Simulation summary

gaseous HfF4(C2H4) / PBE0-D3(BJ) / shortest Hf-F distance (centre to ligand) 1.887 Å / longest Hf-F distance (centre to ligand) 1.900 Å / Hf-C distance (centre to ligand) 3.002 Å / intrinsic atomic orbital charge on the central Hf 1.94 e / Bader charge on the central Hf 2.80 e
gaseous HfF4(NH3)⁻, doublet, in loosely held pieces, anion of: amminetetrafluorohafnium / ωB97X-D3(BJ) (remark: the ion is at best metastable) / shortest Hf-F distance 1.976 Å / Hf-N distance 4.108 Å
gaseous HfF4(AsH3) / PBE0-D3(BJ) / shortest Hf-F distance (centre to ligand) 1.892 Å / longest Hf-F distance (centre to ligand) 1.903 Å / Hf-As distance (centre to ligand) 3.067 Å / intrinsic atomic orbital charge on the central Hf 1.88 e / Bader charge on the central Hf 2.79 e
gaseous HfF3(NH3)⁻, singlet, anion of: amminetrifluorohafnium / ωB97X-D3(BJ) / shortest Hf-F distance (center to ligand) 1.956 Å / longest Hf-F distance (center to ligand) 1.988 Å / Hf-N distance 2.387 Å / smallest F-Hf-F angle 103 degrees / largest F-Hf-F angle 154 degrees / smallest F-Hf-N angle 77 degrees
gaseous HfF4(OMe2) / PBE0-D3(BJ) / shortest Hf-F distance (centre to ligand) 1.899 Å / longest Hf-F distance (centre to ligand) 1.910 Å / Hf-O distance (centre to ligand) 2.342 Å / intrinsic atomic orbital charge on the central Hf 1.92 e / Bader charge on the central Hf 2.83 e